Computed values

formula	system	functional	remark	¹⁷O quadrupole coupling constant (C_Q) [MHz]
a-InGaZnO4 (low density, 5.53 g/cc)	O atom (bonded to 2 Ga and 1 Zn; 2.48 Å from the defect) at an O vacancy holding one H (charge +1; as H on metal; the missing O was bonded to 3 Ga and 1 Zn; nearest metals Ga at 2.1 Å, Zn at 2.2 Å, Ga at 2.4 Å, Ga at 2.5 Å and Ga at 3.1 Å)	LAK on r2SCAN geometries	such values missed their lab check; a learned potential made the glass; the structure isn't a minimum in HSE06	5.01